Simulation summary

Task: estimate the r²SCAN+U result for Ca4MgGa8O17 in C2 (no spin).
Answer: crystallographic density Dx 4.97 g/cm^3

Q: What does r²SCAN give for the (01-12) face of LiSr3RuO6 in R-3c?
A: The ionization potential (IP) is 3.05 eV.

Q: What does r²SCAN+U give for Li3FeAl2O6 in C2/m?
A: The crystallographic density Dx is 3.73 g/cm^3 and the signed distance to the hull of all other phases (positive above) is 22 meV atom⁻¹.

Task: estimate the r²SCAN result for the (1 1 2) face of Ni6AlGe in P4/mmm.
Answer: E_vac − EF 4.82 eV